Calculated properties

With anisotropic Eliashberg theory in r²SCAN, we obtain for TiBe2B2 in P-3m1 an anisotropic Migdal–Eliashberg critical temperature Tc calculated with r²SCAN of 6.8 K.